Computed values

Task: estimate the r2SCAN meta-GGA result for a Zn atom (bonded to 4 O; 3.66 Å from the defect) at an O vacancy holding one H (charge +1; as H on metal; the missing O was bonded to 3 In and 1 Ga; nearest metals In at 2.2 Å, Ga at 2.3 Å, In at 2.3 Å, In at 2.7 Å and Ga at 3.6 Å) in InGaZnO₄ (amorphous) (remark: such values missed their lab check; a learned potential made the glass).
Answer: ⁶⁷Zn quadrupole coupling C_Q (eQV_zz/h) 17.6 MHz and quadrupolar asymmetry parameter ηQ 0.29